Within LDA, tetragonal Ba2CrNbO5S in I4mm (remark: not the ground state; doubtful: it includes the strain energy of another functional's geometry) is found to have a ΔH_mix relative to Ba2CrNbO6 (Fm-3m) and Ba2CrNbS6 (Fm-3m) of 151.9 meV per atom.